Calculated properties

Compound; Space group; System; Functional; Remark; Result
Ni3C; R-3c; +2.4% biaxial strain in the (0001) plane, other dimensions held; HSE06 hybrid DFT; -; "density of states within about 0.2 eV of the Fermi level 0.366 states/eV per atom; energy relative to the unstrained cell 14.06 meV/atom; mean in-plane stress, positive in tension 9.120 GPa"
Al1 Cu4 Sn1; No. 216; -; HSE06 hybrid DFT; doubtful; density of states within about 0.2 eV of the Fermi level 0.203 states/eV per atom
Mo2 W1; No. 2; under biaxial strain of -1.5% in the (010) plane; DFT (PBEsol); -; "density of states within about 0.2 eV of the Fermi level 0.572 states/eV per atom; energy relative to the unstrained cell 11.30 meV/atom; mean in-plane stress, positive in tension -7.785 GPa"
Ir1 P2 Y1; No. 119; with the lattice vectors of YNiP2; DFT (PBEsol); -; "density of states within about 0.2 eV of the Fermi level 0.455 states/eV per atom; mean Fermi velocity 4.557 10⁵ m/s"